{"formula": "m-ZrO₂", "case": "Ru atom occupying a Zr lattice site (RuZr), charge +1, spin 3/2, about C1 symmetry, nucleus: Zr with 7 O at 2.04 to 2.25 Å, 3.2 Å from the atom with the most spin", "xc": "r2SCAN on HSE06 geometries", "remark": "hardly checked against measurements for such a metal; the isotropic part lacks core polarization; in a test radical the isotropic part was over 25% off the all-electron value", "axial ⁹¹Zr hyperfine coupling b (A∥ = a + 2b) [MHz]": -0.99}
{"formula": "Ni cluster with 2 atoms on H-covered Si(111), at one H per top Si atom", "case": "most stable isomer identified, with any surface reaction", "xc": "rev-vdW-DF2", "remark": "the same calculation in r2SCAN+rVV10 missed its lab check; an atom lies within the surface; the lowest form lies wholly beneath the top layer; includes the cost of raising sunken adatoms to the surface; it reacts with the surface, and a lower structure may well be missing", "binding energy per atom against isolated adatoms (positive if bound) [eV]": 0.02}
{"formula": "SiF4 adsorbed on bare bixbyite Y2O3(111)", "case": "coverage 0.52 per nm², reacted: split into SiF3 (on O and Y) and F (on Y), 1 Si-F bond opened", "xc": "HSE06-D3//r2SCAN+rVV10", "remark": "not checked against measurements; other products may be lower", "reactive adsorption energy from the gas (negative if exothermic) [eV]": -3.04}
{"formula": "YCoGe₂", "sg": "No. 63", "xc": "RPBE + Boltzmann transport", "remark": "the same calculation in r2SCAN missed its lab check", "electron mean free path at 295 K, as ρλ over the phonon-limited resistivity (along a) [nm]": 5.47, "electron mean free path at 295 K, as ρλ over the phonon-limited resistivity (along b) [nm]": 5.02, "electron mean free path at 295 K, as ρλ over the phonon-limited resistivity (along c) [nm]": 5.56, "current-weighted electron mean free path at 295 K (along a) [nm]": 5.84, "current-weighted electron mean free path at 295 K (along b) [nm]": 5.42, "current-weighted electron mean free path at 295 K (along c) [nm]": 5.76}
{"formula": "anatase TiO2", "sg": "I41/amd", "case": "Ni on Ti's site, net spin 2 μB at charge +2 and 1 μB at charge +1", "xc": "HISS", "remark": "the same atoms are lower as another defect", "mass-weighted displacement ΔQ between the charge states (+2/+1) [amu^½ Å]": 2.50, "largest displacement of an atom between the charge states (+2/+1) [Å]": 0.26}
{"formula": "adsorbate-free Ta (110) facet", "case": "Cl atom (bonded to Hf, and to Ta of the surface; one of 2 alike) of intact adsorbed HfCl4, surface coverage 0.81 nm⁻²", "xc": "r2SCAN ΔSCF on r2SCAN+rVV10 geometries", "remark": "its lab check passed, but had no case like this; partly dissociated, with a bond stretched by over 18%", "core-level Cl 2p3/2 binding energy (from the Fermi level, calibrated to one measured line) [eV]": 199.34}
{"formula": "the reaction Ir(C2H4)2(acac)* → Ir(C2H4)2* + acac* on Ir(211) precovered with 1.6 acac per nm²", "case": "1.82 nm² cell, acac: acetylacetonate", "xc": "optB88-vdW//rev-vdW-DF2", "remark": "the same calculation in rev-vdW-DF2 missed its lab check on clean surfaces' barriers; the layer has a lower arrangement that the search missed; the layer rearranges into a higher form than its reference, and a lower one may exist; the search may have missed a lower arrangement of the layer; DFT didn't follow the whole path", "activation barrier from the adsorbed reactant [eV]": 0.38, "energy of the transition state relative to the gas-phase reactant [eV]": -2.22, "energy of the transition state less that on the clean surface, both relative to the gas [eV]": 0.95}
{"formula": "GaAl₃P₄", "sg": "No. 215", "case": "Rh atom occupying an Al lattice site (RhAl), ordered alloy", "xc": "HSE06", "remark": "less sure for a partly filled d or f shell; a charge may not be stable", "transition level above valence band (+2/+1) [eV]": 0.17, "transition level below conduction band (+2/+1) [eV]": 2.14, "transition level above valence band (-1/-2) [eV]": 2.28, "transition level below conduction band (-1/-2) [eV]": 0.03}
{"formula": "the reaction MoCp2Cl2* → Mo(cyclo[CCHCHCHCH])CpCl2* + H* on Mo(110) precovered with 5.7 CH3 per nm²", "case": "1.75 nm² cell", "xc": "harmonic transition-state theory on optB88-vdW//rev-vdW-DF2", "remark": "the same calculation in rev-vdW-DF2 missed its lab check on clean surfaces' barriers; an adsorbed state may be short-lived; may be too fast, as any rise to the separated fragments isn't counted", "log10 of the forward rate constant in s⁻¹ (200 °C)": 11.3, "log10 of the forward rate constant in s⁻¹ (300 °C)": 11.7, "log10 of the forward rate constant in s⁻¹ (400 °C)": 11.9}
{"formula": "AlN", "case": "Cr atom occupying an Al lattice site (CrAl), charge -2, spin 5/2, about C3v symmetry, nucleus: Al with 4 N at 1.82 to 1.92 Å, 3.0 Å from the atom with the most spin, mean of 3 alike", "xc": "PBEsol on HSE06 geometries", "quadrupole coupling eQVzz/h of ²⁷Al [MHz]": -6.19, "net spin on the atom (in its Voronoi cell) [electrons]": 0.032}
{"formula": "an O vacancy holding one H in amorphous In-Y oxide (In:Y = 5:1)", "case": "charge 0, with H bonded to In at 2.09 Å, In at 2.10 Å, Y at 2.38 Å, and 2.54 Å from the nearest O", "xc": "r2SCAN", "remark": "a learned potential made the glass", "Bader charge of H [e]": -0.56}
{"formula": "gaseous CHF2CF2CHF2", "case": "name: 1,1,2,2,3,3-hexafluoropropane", "xc": "G0W0@ωB97X-D3(BJ)//ωB97X-D3(BJ)", "binding energy of occupied level 7 (counted from the highest, with levels of like energy grouped) [eV]": 19.3, "binding energy of occupied level 8 (counted from the highest, with levels of like energy grouped) [eV]": 19.6}